{"formula": "Cs4S7", "sg": "P1", "xc": "r²SCAN+rVV10", "net magnetic moment [μB/atom]": 0.00}
{"formula": "BaGe", "sg": "Cmcm", "xc": "r²SCAN+rVV10", "formation energy [eV/atom]": -0.74}